Computed values

Formula	Space group	Case	Theory	Remark	Surface formation energy [J/m²]
RbClF(110)	I4/mmm, no. 139	8.4 Å thick layer	PBEsol	-	0.12
Tl2MnSnCl6(11-20)	R-3, no. 148	11.1 Å thick layer	HISS	not the ground state; doubtful: it includes the strain energy of another functional's geometry	0.08
Sc5AsTe5(100)	C2/m, no. 12	12.0 Å thick layer	r²SCAN	-	0.97
Mg4ZnSn3(110)	P4/mmm, no. 123	6.8 Å thick layer	rev-vdW-DF2	doubtful: it includes the strain energy of another functional's geometry	0.56
Rb2KOCl	Cmcm	(100) surface, 4.1 Å film	r2SCAN+D4	-	0.24
PdTl2Br2Cl4(101)	I4/mmm, no. 139	11.3 Å thick layer	HSE06	-	0.04
Cu2InAlTe4(100)	I-4, no. 82	12.2 Å thick layer	PBEsol	-	0.57
V4InC2As(11-20)	P-6m2, no. 187	4.5 Å thick layer	PBEsol	-	2.47
Ir2Si(010)	Pnma, no. 62	8.0 Å thick layer	TM	doubtful: it includes the strain energy of another functional's geometry	2.84
Sr2P(11-20)	R-3m, no. 166	11.1 Å thick layer	vdW-DF	doubtful: it includes the strain energy of another functional's geometry	0.65
RbCaF3	P4/mbm	(100) surface, 12.5 Å film	PET-MAD-S 1.6 (machine-learned potential)	-	0.61
Y3RhIn2Al3	P-62m	(10-10) surface, 6.2 Å film	PBEsol	-	1.30
Sr2IrZn	R3m	(11-20) surface, 10.8 Å film	HSE06	doubtful: it includes the strain energy of another functional's geometry	0.69
L12 Pt3Sn(111)	-	4.6 Å thick layer	r2SCAN+SOC	-	1.38
TaRuAu(110)	I4mm, no. 107	9.3 Å thick layer	WC	doubtful: it includes the strain energy of another functional's geometry	2.09
YNiF5	C2/c	(110) surface, 10.1 Å film	r2SCAN+rVV10	not the ground state	0.94
CoNiCu6(11-20)	P3m1, no. 156	5.0 Å thick layer	EAM (force field)	-	1.80
Y2ScRh3(100)	Cmmm, no. 65	9.4 Å thick layer	PBEsol	-	1.53
MgCo5Ga4(101)	P4/mmm, no. 123	11.2 Å thick layer	r2SCAN+rVV10	doubtful: it includes the strain energy of another functional's geometry	2.17
CaPdBi	F-43m	(110) surface, 4.7 Å film	PET-OMat-S (machine-learned potential)	-	0.58
Ta2W4Mo(010)	Cm, no. 8	6.7 Å thick layer	r2SCAN+SOC	doubtful: it includes the strain energy of another functional's geometry	3.40
Cs2TeCl4Br2	I4/mmm	(100) surface, 3.8 Å film	LDA	doubtful: it includes the strain energy of another functional's geometry	0.16
PdCuZnAl(110)	P4mm, no. 99	8.6 Å thick layer	r²SCAN	-	1.28
Hf5C4N(001)	I4/m, no. 87	9.2 Å thick layer	PET-OMat-S (machine-learned potential)	-	1.63